First-principles data

When Si on the C site adjacent to the O interstitial in 4H-carborundum in P63mc (4H polytype, charge +1, spin 1/2, on the quasi-cubic site of C, about C1 symmetry, nucleus: C with 4 Si at 1.87 to 1.89 Å, 5.91 Å from the atom with the most spin) is calculated with r2SCAN on HSE06 geometries (remark: this charge is never the stable one; in a test radical the isotropic part was over 25% off the all-electron value), the A_iso(¹³C) is 18.7 MHz and the dipolar ¹³C hyperfine coupling constant T (A∥ = a_iso + 2T) is 2.62 MHz.
We ran r2SCAN on HSE06 geometries on the Al–vacancy pair in diamond (carbon) (charge -2, spin 1/2, about C2h symmetry, nucleus: C with 4 C at 1.52 to 1.56 Å, 1.52 Å from the atom with the most spin, mean of 4 alike) (remark: in a test radical the isotropic part was over 25% off the all-electron value) and found that its A_iso(¹³C) is -5.04 MHz and its dipolar ¹³C hyperfine coupling constant T (A∥ = a_iso + 2T) is 1.75 MHz.